DFT results

Q: What does transition-state theory on rev-vdW-DF2//r²SCAN+rVV10 give for HfCl4 adsorbed on a full inhibitor layer of bis(dimethylamino)dimethylsilane (bound by SiMe2(NMe2)2 + H* → SiC4H12N* + C2H7N; 1.4 per nm²), less one molecule per cell, on Cu2O(100) with 5.6 bridging OH/nm² (model of native copper oxide) (slab cell with a surface area of 1.43 nm²) (remark: not checked against measurements; with estimated vibrations)?
A: The Arrhenius activation energy of molecular desorption (250 °C) is 1.38 eV, the log10 of the rate constant of molecular desorption in s⁻¹ (150 °C) is 0.6, the log10 of the rate constant of molecular desorption in s⁻¹ (250 °C) is 3.7 and the log10 of the rate constant of molecular desorption in s⁻¹ (350 °C) is 5.9.

Q: What does transition-state theory on r²SCAN+rVV10 give for MoCl5 adsorbed on a full inhibitor layer of aniline (bound by aniline → aniline*; 0.9 per nm²) on amorphous Al2O3 with 7.2 F per nm² (1.11 nm² cell) (remark: not checked against measurements; one patch of a glass that a learned potential made; the slab has a lower form; with estimated vibrations)?
A: The Arrhenius activation energy of molecular desorption (400 °C) is 0.97 eV, the log10 of the prefactor of molecular desorption in s⁻¹ (400 °C) is 18.6, the log10 of the rate constant of molecular desorption in s⁻¹ (250 °C) is 9.2, the log10 of the rate constant of molecular desorption in s⁻¹ (400 °C) is 11.3 and the log10 of the rate constant of molecular desorption in s⁻¹ (550 °C) is 12.6.

Q: What does transition-state theory on rev-vdW-DF2//r²SCAN+rVV10 give for tricarbonyl(trimethylenemethane)ruthenium adsorbed on a full inhibitor layer of iodoethane (bound by EtI → C2H5* + I*; 1.7 per nm²) on pristine TiN(100) (slab cell with a surface area of 1.78 nm²) (remark: not checked against measurements; its electronic state is in doubt; with estimated vibrations)?
A: The Arrhenius activation energy of molecular desorption (250 °C) is 1.08 eV, the log10 of the rate constant of molecular desorption in s⁻¹ (150 °C) is 6.5, the log10 of the rate constant of molecular desorption in s⁻¹ (250 °C) is 8.9 and the log10 of the rate constant of molecular desorption in s⁻¹ (350 °C) is 10.6.

Q: What does transition-state theory on rev-vdW-DF2//r²SCAN+rVV10 give for tricarbonyl(trimethylenemethane)ruthenium adsorbed on amorphous HfO2 surface with 6.7 F atoms per nm² (slab cell with a surface area of 1.19 nm²) (remark: not checked against measurements; one patch of a glass that a learned potential made; the slab has a lower form)?
A: The Arrhenius activation energy of molecular desorption (250 °C) is 0.69 eV, the log10 of the rate constant of molecular desorption in s⁻¹ (150 °C) is 9.4, the log10 of the rate constant of molecular desorption in s⁻¹ (250 °C) is 11.0, the log10 of the rate constant of molecular desorption in s⁻¹ (350 °C) is 12.1 and the log10 of the rate constant of molecular desorption in s⁻¹ (450 °C) is 12.8.

Task: estimate the transition-state theory on optB88-vdW//r²SCAN+rVV10 result for MoCl5 adsorbed on a full inhibitor layer of aniline (bound by aniline → C6H6N* + ½ H2; 3.9 per nm²), less one molecule per cell, on bare Cu(100) (1.01 nm² cell) (remark: not checked against measurements; the inhibitors move aside, over an unknown barrier; with estimated vibrations).
Answer: Arrhenius activation energy of molecular desorption (400 °C) 3.13 eV, log10 of the rate constant of molecular desorption in s⁻¹ (250 °C) -12.6, log10 of the rate constant of molecular desorption in s⁻¹ (400 °C) -5.9 and log10 of the rate constant of molecular desorption in s⁻¹ (550 °C) -1.6

Q: What does transition-state theory on rev-vdW-DF2//r²SCAN+rVV10 give for (cyclopentadienyl)indium adsorbed on a full inhibitor layer of aniline (bound by aniline → C6H6N* + ½ H2; 2.6 per nm²), less one molecule per cell, on bare molybdenum(110) (slab cell with a surface area of 1.54 nm²) (remark: not checked against measurements; with estimated vibrations)?
A: The Arrhenius activation energy of molecular desorption (250 °C) is 1.71 eV, the log10 of the rate constant of molecular desorption in s⁻¹ (150 °C) is -2.9, the log10 of the rate constant of molecular desorption in s⁻¹ (250 °C) is 1.0 and the log10 of the rate constant of molecular desorption in s⁻¹ (350 °C) is 3.6.

Q: What does transition-state theory on HSE06-D3(BJ)//r²SCAN+rVV10 give for dicarbonyl(cyclopentadienyl)(ethyl)ruthenium adsorbed on a full inhibitor layer of bis(dimethylamino)dimethylsilane (bound by SiMe2(NMe2)2 + H* → SiC4H12N* + C2H7N; 2.1 per nm²), less one molecule per cell, on amorphous SiO2 with 4.1 OH per nm² (1.45 nm² cell) (remark: not checked against measurements; one patch of a glass that a learned potential made; the reference layer relaxed to a lower form; the slab has a lower form; with estimated vibrations)?
A: The Arrhenius activation energy of molecular desorption (250 °C) is 0.72 eV, the log10 of the rate constant of molecular desorption in s⁻¹ (150 °C) is 9.3, the log10 of the rate constant of molecular desorption in s⁻¹ (250 °C) is 11.0 and the log10 of the rate constant of molecular desorption in s⁻¹ (350 °C) is 12.1.

Q: What does transition-state theory on optB88-vdW//r²SCAN+rVV10 give for tricarbonyl(trimethylenemethane)ruthenium adsorbed on a full inhibitor layer of pyridine (bound by pyridine → C5H4N* + ½ H2; 4.2 per nm²), less one molecule per cell, on bare platinum(111) (slab cell with a surface area of 1.67 nm²) (remark: not checked against measurements; it binds more strongly between the inhibitors; with estimated vibrations)?
A: The Arrhenius activation energy of molecular desorption (250 °C) is 0.61 eV, the log10 of the rate constant of molecular desorption in s⁻¹ (150 °C) is 10.3, the log10 of the rate constant of molecular desorption in s⁻¹ (250 °C) is 11.7 and the log10 of the rate constant of molecular desorption in s⁻¹ (350 °C) is 12.6.

Task: estimate the transition-state theory on rev-vdW-DF2//r²SCAN+rVV10 result for bis(cyclopentadienyl)ruthenium adsorbed on β-Si3N4(0001) with 6.0 Si-H and 6.0 NH per nm² (1.50 nm² cell) (remark: not checked against measurements).
Answer: Arrhenius activation energy of molecular desorption (250 °C) 0.44 eV, log10 of the rate constant of molecular desorption in s⁻¹ (150 °C) 11.4, log10 of the rate constant of molecular desorption in s⁻¹ (250 °C) 12.4 and log10 of the rate constant of molecular desorption in s⁻¹ (350 °C) 13.1

Task: estimate the transition-state theory on rev-vdW-DF2//r²SCAN+rVV10 result for bis(ethylcyclopentadienyl)ruthenium adsorbed on a full inhibitor layer of aniline (bound by aniline → C6H6N* + ½ H2; 3.3 per nm²) on bare ruthenium(10-10) (slab cell with a surface area of 0.92 nm²) (remark: not checked against measurements; crowded by its periodic images; its electronic state is in doubt; r2SCAN+rVV10's magnetism here may be an artefact; with estimated vibrations).
Answer: Arrhenius activation energy of molecular desorption (250 °C) 0.80 eV, log10 of the rate constant of molecular desorption in s⁻¹ (150 °C) 8.7, log10 of the rate constant of molecular desorption in s⁻¹ (250 °C) 10.5 and log10 of the rate constant of molecular desorption in s⁻¹ (350 °C) 11.7

Q: What does transition-state theory on r²SCAN+rVV10 give for MoF6 adsorbed on a full inhibitor layer of aniline (bound by aniline → C6H6N* + ½ H2; 2.7 per nm²), less one molecule per cell, on bare tungsten(110) (slab cell with a surface area of 1.48 nm²) (remark: not checked against measurements; with estimated vibrations)?
A: The Arrhenius activation energy of molecular desorption (400 °C) is 4.74 eV, the log10 of the prefactor of molecular desorption in s⁻¹ (400 °C) is 16.6, the log10 of the rate constant of molecular desorption in s⁻¹ (250 °C) is -29.1, the log10 of the rate constant of molecular desorption in s⁻¹ (400 °C) is -18.9 and the log10 of the rate constant of molecular desorption in s⁻¹ (550 °C) is -12.5.

Task: estimate the transition-state theory on optB88-vdW//r²SCAN+rVV10 result for MoCl5 adsorbed on hydroxylated rutile SnO2(110), with 4.7 terminal OH and 4.7 bridging OH per nm² (1.29 nm² cell) (remark: not checked against measurements; includes a surface proton's move; sensitive to the slab's thickness).
Answer: Arrhenius activation energy of molecular desorption (250 °C) 1.83 eV, log10 of the rate constant of molecular desorption in s⁻¹ (150 °C) -3.9, log10 of the rate constant of molecular desorption in s⁻¹ (250 °C) 0.3, log10 of the rate constant of molecular desorption in s⁻¹ (350 °C) 3.1 and log10 of the rate constant of molecular desorption in s⁻¹ (450 °C) 5.2